Computed values

According to r2SCAN, silicon impurity atoms dissolved in tetragonal copper dialuminide [I4/mcm] (rich limits from the elemental reference phases or the onset of spontaneous vacancy formation, neglecting secondary compound phases) (remark: this method missed its lab check; this route is in doubt) has a Q (V_Al mechanism, equilibrium, Cu-rich, from the most stable site) of 1.85 eV and a Q (V_Al mechanism, equilibrium, Al-rich, from the most stable site) of 2.16 eV. At the r²SCAN+rVV10 level, wurtzite-structure GaN with 16.7% of its cation sites occupied by La ((0001) film, in-plane biaxial strain 0%, a single quasi-random Ga40La8N48 configuration) (remark: not checked against measurements) shows a static relative permittivity εr normal to c at constant strain of 12.75 and a static relative permittivity εr along c at constant strain of 14.41. According to BEEF-vdW on rescaled rev-vdW-DF2 geometries, H out-diffusion at the Ru(0001) surface (H adlayer at 10.5 at./nm² (6 at./cell), only the most weakly held atom starting below the surface, from its energetically preferred site within a depth of 2.15 Å to its preferred surface site) (remark: not checked against measurements; the saddle leads to a state with another adatom moved) has an overall activation barrier Ea (not ZPE-corrected) of 0.05 eV. At the r²SCAN+rVV10 level, the reaction Si-N + CH3OH → Si-OCH3 + H-N of one molecule with one Si-N bond in amorphous SiN:H containing 20 at.% hydrogen (modeled as Si44N62H26) (at a typical 1.76 Å bond making Si–N–Si angles of 120° and 122°, target Si bonded to 4 N, leaving N to 3 Si) (remark: the glass is a bond-switching model; other bonds change too; includes a lasting rearrangement of the glass) shows a zero-point shift in the energy of the molecular precursor state at the bond (free gas and empty glass as reference) of 0.13 eV. According to r²SCAN with semicore states, an O atom (bonded to 1 In and 2 Ga at 1.87 to 2.11 Å) (the lower in coupling of 2 such) in amorphous In-Ga-O with In:Ga = 1:5 (non-defective cell, melt-quench realization 1) (remark: such values missed their lab check; a learned potential made the glass) has a C_Q(¹⁷O) of 4.27 MHz. At the optB88-vdW//rev-vdW-DF2 level, the dissociation of adsorbed CH2N into adsorbed CH2 and N on Cu(111) (remark: the same calculation in rev-vdW-DF2 missed its lab check) shows a forward barrier Ea,fwd, referenced to the adsorbed reactant of 2.37 eV. At the DD-RSH-CAM level, Pb at the Si position in alpha-quartz silicon dioxide [P3221] shows a shortest Pb–O separation, defect charge +2 of 1.96 Å, a lead displacement from the lattice site in the +2 charge state of 1.54 Å, a shortest Pb–O separation, defect charge +1 of 1.92 Å, a lead displacement from the lattice site in the +1 charge state of 0.68 Å, a shortest Pb–O separation, defect charge 0 of 1.97 Å and a lead displacement from the lattice site in the 0 charge state of 0.14 Å. According to r2SCAN, W_Ni at the (112) APB in cubic nickel monoaluminide [Pm-3m] (one half-crystal displaced by 1/2[11-1] relative to the other) (remark: not checked against measurements; may be too low, as whole planes slid) has a segregation energy at the site closest to the fault plane (negative = bound) of -0.751 eV. At the transition-state theory on HSE06-D3(BJ)//r²SCAN+rVV10 level, the etch step (*Si)SiH3 + *Si-H → *Si-*Si + SiH4(g), where the two that stay were already bonded before the step (SiH4 leaving, with a neighbour's H; once the site has reacted with 2 H2) on H-terminated Si(100)-(2×1), one H per dimer atom (A = 1.18 nm² per surface cell) (remark: r2SCAN+rVV10 missed its lab check on barriers; a lower path may exist) shows a log10 k for crossing the barrier at 25 °C (k in s⁻¹) of -20.1, a log10 k for crossing the barrier at 250 °C (k in s⁻¹) of -5.7 and a log10 k for crossing the barrier at 600 °C (k in s⁻¹) of 2.0. At the HISS level, an interstitial Ir atom in alpha-gallium(III) nitride (overall spin moment 1 μB when the defect charge is +2, 0 μB when it is +1) (remark: one charge is never the lowest (negative U); such barriers missed their lab check, and real ones can be far lower) shows a classical e⁻ capture barrier (CCD curve crossing, q_initial = +2) of 1.47 eV, a Marcus-theory energy barrier to electron capture, initial charge +2 of 1.68 eV, a classical hole trapping barrier from configuration-coordinate potential energy curves, defect charge +1 before capture of 0.22 eV and a Marcus hole-capture barrier, q = +1 of 0.15 eV. According to transition-state theory on rev-vdW-DF2//r²SCAN+rVV10, the ligand transfer F* + Hacac → acac* + HF, which hands acac to a top Al atom (originally bonded to 4 F and 2 O) on amorphous AlOF model (A = 1.39 nm² per surface cell) (remark: r2SCAN+rVV10 missed its lab check on barriers; a higher saddle may lie on the way; a lower path may exist; one site of one small amorphous model; the barrier may be largely the molecule's release from another site; the starting site has a lower form) has a log10 of the rate coefficient in s⁻¹ for crossing the activation barrier from the adsorbed state, 150 °C of -10.7, a log10 of the rate coefficient in s⁻¹ for crossing the activation barrier from the adsorbed state, 250 °C of -6.2 and a log10 of the rate coefficient in s⁻¹ for crossing the activation barrier from the adsorbed state, 350 °C of -3.2. According to r²SCAN+rVV10, planar layered-hexagonal ZnO, constrained flat (epitaxial constraint: wurtzite-phase (0001), biaxial strain -2%) has a mean qB(Zn) of 1.30 e and a mean qB(O) of -1.30 e. According to TASK, O vacancy in the vicinity of the a-InGa3Zn2O8/a-Al2O3 interface (site in the amorphous Al2O3 film, 1.2 Å off interface 1, bonds to 2 aluminum and 1 gallium) (remark: one site in one model; shallow levels aren't counted; a nearby site is lower; a lower state of another sort isn't counted; includes a wider rearrangement of the stack; a lower structure may be missing) has a lowest-formation-energy charge state with the Fermi level at the valence band edge of amorphous InGa3Zn2O8 of 2 e and a stable charge q with the Fermi energy at the amorphous InGa3Zn2O8 conduction-band edge of 0.00 e. At the PBEsol level, rs-GaN with 25 cation% Mg and 12.5 cation% Ta (σ = 0, single SQS configuration, Ga30Mg12Ta6N48) (remark: the same calculation in r2SCAN+rVV10 missed its lab check) shows a ΔE relative to wurtzite of 346.2 meV per formula unit. At the PBE0-D3(BJ)//ωB97X-D3(BJ) level, the gas-phase ion-pair formation e⁻ + GaH(OMe) → GaH⁺ + OCH3⁻ + e⁻ (remark: not checked against measurements) shows a thermochemical threshold Eth(0 K) of 9.24 eV. According to scalar-relativistic PBE0, a neutral O atom interacting with a neutral Ne atom in vacuum (classical trajectories on the repulsive branch of the lowest potential curve found, at the stated c.m. energy) (remark: not checked against measurements) has a momentum transfer cross-section σmt at a collision energy of 100 eV of 1.48 Å², a momentum transfer cross-section σmt at a collision energy of 300 eV of 0.814 Å², a momentum transfer cross-section σmt at a collision energy of 1000 eV of 0.353 Å² and a momentum transfer cross-section σmt at a collision energy of 3000 eV of 0.127 Å². According to LAK on r²SCAN geometries, an In atom (with a share of the trapped electrons; neighbours O at 2.18, 2.28 and 2.42 Å; nearest metal Ga at 3.05 Å; 3.42 Å from the defect) at interstitial H (charge -1; as a hydroxyl; nearest metals Zn at 2.4 Å, Zn at 2.5 Å, Zn at 2.6 Å, In at 3.3 Å and Ga at 3.4 Å) in amorphous InGaZnO4 of low density (5.53 g/cm³) (remark: such values missed their lab check, which had only other elements; a learned potential made the glass; it may ionize in a larger cell; metals trap two of the electrons, and in HSE06 such forms are almost never as stable as charge +1; includes a lasting rearrangement of the glass) has a C_Q(¹¹⁵In) of -230 MHz and an EFG tensor asymmetry of 0.51. At the r²SCAN+rVV10 level, the reaction Al(hfac)2* + F* → Al vacancy + AlF(hfac)2(g) at a top Al atom (originally bonded to 5 F) on 5-coordinate surface site on α-AlF3(01-12) (A = 1.92 nm² per surface cell) (remark: not checked against measurements; a state may be metastable) shows an etch product desorption energy of 4.99 eV. According to LAK on r²SCAN geometries, a Ga atom (bonded to 4 O; 3.14 Å from the defect) at an O vacancy (charge +2; the missing O was bonded to 1 In and 2 Ga; nearest metals Ga at 2.3 Å, Ga at 2.4 Å, In at 2.4 Å, Ga at 3.1 Å and Ga at 3.1 Å) in amorphous In-Ga-O with In:Ga = 2:1 (remark: such values missed their lab check; a learned potential made the glass; the structure isn't a minimum in HSE06; includes a lasting rearrangement of the glass) has a C_Q(⁷¹Ga) of -7.3 MHz. At the ωB97M-V//ωB97X-D3(BJ) level, the gas-phase dissociation AlMe(Me-amd)⁺ → Al(Me-amd) + CH3⁺ (Me-amd: N,N'-dimethylacetamidinato) (remark: not checked against measurements) shows a 0 K dissociation energy of 6.90 eV. According to HSE06 on r²SCAN+rVV10 geometries, sphalerite-type GaN with Mg and Zr occupying 16.7% and 16.7% of the cation sublattice, respectively (σ = 0, single SQS configuration, Ga32Mg8Zr8N48) (remark: not checked against measurements) has a valence band offset relative to the wurtzite phase (anion-aligned) of -0.30 eV and a LUMO level relative to the wurtzite phase's LUMO, aligned at the anions of -0.09 eV. At the ωB97M-V//ωB97X-D3(BJ) level, the gas-phase reaction H2O + cyclo[OSiH2OSiH2OSiH2OSiH2] → HOSiH2OSiH2OSiH2OSiH2OH (second reactant: a molecular model of a siloxane ring of four Si; surface modeled: silica) shows an Eckart κ(T) for the highest transition state at T = 100 °C of 1.5, an Eckart κ(T) for the highest transition state at T = 200 °C of 1.3, an Eckart κ(T) for the highest transition state at T = 300 °C of 1.2 and an Eckart κ(T) for the highest transition state at T = 400 °C of 1.1. At the rev-vdW-DF2//r²SCAN+rVV10 level, (2,4-dimethylpentadienyl)(ethylcyclopentadienyl)ruthenium adsorbed on a full inhibitor layer of 3-hexyne (bound by hexyne → C6H9* + ½ H2; 2.8 per nm²), less one molecule per cell, on clean TiN(100) surface (slab cell with a surface area of 1.78 nm²) (remark: not checked against measurements; its electronic state is in doubt) shows a molecular adsorption energy, E(surface + molecule) − E(surface) − E(molecule) of -0.81 eV. At the r²SCAN+rVV10 with HSE06 band edges level, an interstitial Cr atom in alpha-germanium monotelluride (dopant-favourable growth limit, μ_Cr − μ_Cr(elemental) = -1.27 eV) (remark: a lower state may be missing; not checked against measurements) shows a defect formation energy at the valence band maximum (q = +2) of 1.95 eV, a defect formation energy at the valence band maximum (q = +1) of 2.05 eV, a defect formation energy at the valence band maximum (q = 0) of 2.75 eV and a formation energy for EF in the middle of the band gap of 2.41 eV. At the HISS level, three-coordinated Si defect (2 × Si, 1 × O neighbors) near the interface of Si(001) with SiO2 (1.2 Å into the Si from interface 1, total charge 0, reaction: Si-H + H′2 → Si-H′ + HH′) (remark: one path at one site in one model; the same calculation in HSE06 missed its lab check) shows an Ea,fwd of 2.23 eV, a back-reaction barrier, Eb,rev of 1.69 eV and a reaction energy, ΔE of 0.54 eV. According to harmonic transition-state theory on RPBE//rev-vdW-DF2, AlH* + * → Al* + H* on Ir(111), with * a surface site (remark: an earlier saddle may be higher) has a log10 of the forward rate constant in s⁻¹ at 200 °C of 9.9, a log10 of the forward rate constant in s⁻¹ at 300 °C of 10.5, a log10 of the forward rate constant in s⁻¹ at 400 °C of 10.9 and a log10 of the site-normalized backward rate constant in s⁻¹ at unit coverages, 300 °C of 11.9. At the harmonic transition-state theory on r²SCAN+rVV10//rev-vdW-DF2 level, CH3NHCHCH2(a) → CH3NHCCH2(a) + H(a) on CoSi(100)-Co/Si (remark: the same calculation in rev-vdW-DF2 missed its lab check on barriers; the slab's lower magnetic state isn't used) shows a log10 of the forward rate constant in s⁻¹ at 200 °C of 6.0, a log10 of the forward rate constant in s⁻¹ at 300 °C of 7.4, a log10 of the forward rate constant in s⁻¹ at 400 °C of 8.4, a log10 of the site-normalized backward rate constant in s⁻¹ at unit coverages, 300 °C of 10.0 and a log10 γ at 300 °C, γ = reaction probability per gas-surface collision of 0.0. According to HSE06, N on O's site in alpha-Al2O3 [R-3c] (charge +2, spin 1/2, about C1 symmetry, nucleus: Al with 5 O at 1.83 to 1.96 Å and 1 N at 2.11 Å, 2.11 Å from the atom with the most spin) (remark: the isotropic part lacks core polarization) has a ²⁷Al principal hyperfine constant Aii (smallest in magnitude) of -10.9 MHz, a principal ²⁷Al hyperfine coupling of second-largest magnitude of -18.1 MHz and an aluminum-27 A-tensor principal value with the largest magnitude of -18.3 MHz. At the rev-vdW-DF2//r²SCAN+rVV10 level, SiMeCl3 adsorbed on Si0.5Ge0.5(100)-(2×1), with one H on each dimer atom (coverage 0.82 × 10¹⁴ cm⁻², molecular state) (remark: not checked against measurements; one random arrangement of the alloy) shows an adsorption energy (negative if bound) of -0.31 eV. According to HSE06 ΔSCF on r²SCAN geometries, an O atom (neighbours Ga at 1.82 Å (which has 4 O), Zn at 1.85 Å (4 O), In at 2.22 Å (4 O); 3.37 Å from the defect) at an O vacancy (charge 0; the missing O was bonded to 3 In and 1 Ga; nearest metals Ga at 1.5 Å, In at 1.8 Å, In at 2.3 Å, In at 2.8 Å and In at 3.8 Å) in amorphous oxide with a metal composition of In:Ga:Zn = 4:1:1 (remark: not checked against measurements; a learned potential made the glass) has a XPS chemical shift ΔEb of the O 1s level relative to its mean in the defect-free film of 0.12 eV. According to HSE06, orthorhombic SrIr2B2 [Fddd] (r2SCAN-relaxed structure, a < b < c) has a ρ₀λ product along a (constant mean free path approximation) of 51.9 ×10⁻¹⁶ Ω m², a (ρ₀λ)_b, constant mean free path of 37.9 ×10⁻¹⁶ Ω m², a product of bulk resistivity and electron mean free path for current along c, with constant mean free path of 98.3 ×10⁻¹⁶ Ω m² and a ratio λ/⟨σ⟩ of mean free path to direction-averaged conductivity (constant λ) of 53.7 ×10⁻¹⁶ Ω m². According to ωB97M-V/SMD//B3LYP-D4, the second transition state of Si-Ge bond rupture in the wet etching of SiGe by aqueous HF2⁻ (cluster model Si(GeH3)3-GeH3) (3 further explicit waters, etchant at 1 mol/L, associative path; at this point: Si-Ge breaks) has a Si–Ge(leaving group) Wiberg bond index of 0.05, a central Si atomic charge (IAO) of 0.63 e and an IAO charge on the leaving Ge of -0.39 e.